Computed values

According to PBEsol, ferroelectric orthorhombic hafnium oxide has an RMS radius of the self-trapped hole of 1.86 Å and a self-trapped hole (STH) stabilization energy obtained by solving the polaron equations of 0.56 eV.

At the r2SCAN level, tetragonal Ti₅GeSi₂ (space group No. 140) shows a largest atomic magnetic moment of 0.44 μB, a magnetization of 0.00 T, an absolute spin polarisation at the Fermi level of 0.00 % and an energy change from FM to the most stable non-FM ordering of -17 meV per magnetic atom.

According to r2SCAN, 1:2 ordered perovskite barium zinc tantalate has a calculated density of 7.91 g/cm³, a signed distance to the hull of all other phases (positive above) of -46 meV atom⁻¹ and a cohesive energy of the solid of 6.35 eV per atom. Measurements on it find a density of 7.944 g/cm³ (perovskite, theoretical density from lattice constants).

According to derived from AMSET without the carriers' screening of phonons (r2SCAN's bands fitted to HSE06's, with spin-orbit coupling), and from the phonons' Boltzmann equation (r2SCAN+rVV10), Si2TeS2 (space group Cc) has a maximum p-type thermoelectric figure of merit at 600 K (κ_L scaled from 300 K) of 0.51.